Computed values

* SrSnS3 (R3m): rev-vdW-DF2 cell parameter a 4.056 Å, unit cell dimension c 25.40 Å, calculated density 4.165 g cm⁻³, average nearest-neighbor distance 2.762 Å, min. Sr–1NN distance 2.821 Å, maximum first-shell Sr–neighbour separation r_max 3.098 Å
* rhombohedral Pb2SeTe (R-3m), -1% (0001) biaxial strain: PBEsol strain-induced change in total energy 1.302 meV per atom, avg. in-plane stress (+ = tension) -0.689 GPa